Simulation summary

Calculations on NbZr2S3Te3 (space group Cm) with vdW-DF3-opt1 yield a density of electronic states g(E) within roughly 0.2 eV on either side of the Fermi level of 0.508 states/eV per atom.

With TPSS, we obtain for Zr3MoAu2 (space group P4/mmm) (on the lattice of Zr3MoRh2) a density of electronic states g(E) within roughly 0.2 eV on either side of the Fermi level of 0.896 states/eV per atom.

Calculations on Nb6RuAu (space group Pm-3) with r²SCAN yield a density of electronic states g(E) within roughly 0.2 eV on either side of the Fermi level of 0.711 states/eV per atom.

With HSE06, we obtain for Al2AgTa (space group P4/mmm, no. 123) a density of electronic states g(E) within roughly 0.2 eV on either side of the Fermi level of 0.199 states/eV per atom and an average electron speed at the Fermi level of 6.545 10⁵ m/s.

With r²SCAN, we obtain for Nb2Ta3VC3 (space group P3m1, no. 156) (remark: doubtful) a density of electronic states g(E) within roughly 0.2 eV on either side of the Fermi level of 0.292 states/eV per atom.

Calculations on AlCuCo (space group I4mm, no. 107) with LDA yield a density of electronic states g(E) within roughly 0.2 eV on either side of the Fermi level of 0.496 states/eV per atom and an average electron speed at the Fermi level of 3.805 10⁵ m/s.

With r²SCAN, we obtain for vanadium phosphide (space group Cmcm, no. 63) a density of electronic states g(E) within roughly 0.2 eV on either side of the Fermi level of 0.646 states/eV per atom and an average electron speed at the Fermi level of 2.915 10⁵ m/s.

With HISS+SOC, we obtain for PtGeTe (space group Pmn21, no. 31) a density of electronic states g(E) within roughly 0.2 eV on either side of the Fermi level of 0.055 states/eV per atom.

With HSE06, we obtain for Cr7V (space group I4/mmm, no. 139) a density of electronic states g(E) within roughly 0.2 eV on either side of the Fermi level of 0.428 states/eV per atom.

Calculations on Ca3MgO (space group Pm-3m) with WC yield a density of electronic states g(E) within roughly 0.2 eV on either side of the Fermi level of 0.600 states/eV per atom.

Calculations on Zn2Pd2Ca (space group I4/mmm, no. 139) with AM05 yield a density of electronic states g(E) within roughly 0.2 eV on either side of the Fermi level of 0.362 states/eV per atom.

With HISS, we obtain for W3Ta (space group Immm, no. 71) ((001) biaxial strain, ε = +2%) a density of electronic states g(E) within roughly 0.2 eV on either side of the Fermi level of 0.286 states/eV per atom, an average electron speed at the Fermi level of 8.090 10⁵ m/s, a strain energy of 19.40 meV/atom and an average in-plane stress (tensile positive) of 9.073 GPa.

With LDA (VWN), we obtain for ordered Zr0.75Ti0.25N (space group Pmm2, no. 25) a density of electronic states g(E) within roughly 0.2 eV on either side of the Fermi level of 0.292 states/eV per atom.

With HISS+SOC, we obtain for Mo2TiTa3 (space group P4/mmm, no. 123) a density of electronic states g(E) within roughly 0.2 eV on either side of the Fermi level of 0.721 states/eV per atom.

Calculations on Ru2NbZr (space group Fm-3m, no. 225) with TM yield a density of electronic states g(E) within roughly 0.2 eV on either side of the Fermi level of 0.874 states/eV per atom and an average electron speed at the Fermi level of 3.581 10⁵ m/s.

Calculations on ZnPdHfSi2 (space group I-4m2, no. 119) with HSE06 yield a density of electronic states g(E) within roughly 0.2 eV on either side of the Fermi level of 0.163 states/eV per atom.

Calculations on ZnTi2N (space group P63/mmc, no. 194) ((0001) biaxial strain, ε = +2%) with r²SCAN yield a density of electronic states g(E) within roughly 0.2 eV on either side of the Fermi level of 0.433 states/eV per atom, a strain energy of 11.18 meV/atom and an average in-plane stress (tensile positive) of 6.871 GPa.

With optB88-vdW, we obtain for CuIrSr2N2 (space group Pmmm, no. 47) a density of electronic states g(E) within roughly 0.2 eV on either side of the Fermi level of 0.293 states/eV per atom.

Calculations on V2S (space group P4/nmm, no. 129) with LDA yield a density of electronic states g(E) within roughly 0.2 eV on either side of the Fermi level of 0.685 states/eV per atom.

With WC, we obtain for PdNiSi4 (space group R-3m) a density of electronic states g(E) within roughly 0.2 eV on either side of the Fermi level of 0.337 states/eV per atom.

Calculations on RhMnBaP2 (space group I-4m2, no. 119) with WC yield a density of electronic states g(E) within roughly 0.2 eV on either side of the Fermi level of 0.529 states/eV per atom.

With r2SCAN+SOC, we obtain for vanadium(III) fluoride (space group Pm-3m, no. 221) a density of electronic states g(E) within roughly 0.2 eV on either side of the Fermi level of 0.744 states/eV per atom, a largest on-site spin moment of 1.888 μ_B and a largest magnitude of the atomic orbital moment μ_L of 0.049 μ_B.

With optB88-vdW, we obtain for La4Ag3Zn (space group P4/mmm) (at 4 GPa) a density of electronic states g(E) within roughly 0.2 eV on either side of the Fermi level of 1.047 states/eV per atom.

With LDA, we obtain for Heusler GaMnCo2 (+4.5% uniaxial deformation along [111], cell otherwise fixed) a density of electronic states g(E) within roughly 0.2 eV on either side of the Fermi level of 0.570 states/eV per atom, an average electron speed at the Fermi level of 1.806 10⁵ m/s, a spin polarization around the Fermi energy of 80.67 %, a largest on-site spin moment of 2.570 μ_B, a strain energy of 27.05 meV/atom and a uniaxial tensile stress (negative in compression) of 16.85 GPa. In experiments on unstrained GaMnCo2 (L21, Fm-3m), the ordered moment is 3 μB (for Mn).

With r2SCAN+rVV10, we obtain for Pt2Mo (space group Immm, no. 71) (-1.5% uniaxial deformation along [100], cell otherwise fixed) a density of electronic states g(E) within roughly 0.2 eV on either side of the Fermi level of 0.586 states/eV per atom and an average electron speed at the Fermi level of 5.512 10⁵ m/s.

With HSE06, we obtain for Ag2AuNi (space group R3m, no. 160) a density of electronic states g(E) within roughly 0.2 eV on either side of the Fermi level of 0.286 states/eV per atom, a spin polarization around the Fermi energy of -17.15 % and a largest on-site spin moment of 1.188 μ_B.

With r²SCAN, we obtain for V2Co (space group I4/mcm) a density of electronic states g(E) within roughly 0.2 eV on either side of the Fermi level of 1.083 states/eV per atom.

Calculations on CuAg5 (space group P-3m1, no. 164) with HSE06 yield a density of electronic states g(E) within roughly 0.2 eV on either side of the Fermi level of 0.240 states/eV per atom.

Calculations on HfMo3N4 (space group I4/mmm) (on the lattice of HfTi3N4) with HSE06 yield a density of electronic states g(E) within roughly 0.2 eV on either side of the Fermi level of 0.462 states/eV per atom.

Calculations on PdRhLa2 (space group P4/mmm, no. 123) with rSCAN yield a density of electronic states g(E) within roughly 0.2 eV on either side of the Fermi level of 0.526 states/eV per atom.

With optB86b-vdW, we obtain for V3NbTa (space group Cm, no. 8) (pressurized to 9 GPa) a density of electronic states g(E) within roughly 0.2 eV on either side of the Fermi level of 1.475 states/eV per atom.

Calculations on GaTaTiC (space group P-3m1, no. 164) (cell parameters taken from HfTaGaC) with PBEsol yield a density of electronic states g(E) within roughly 0.2 eV on either side of the Fermi level of 0.332 states/eV per atom.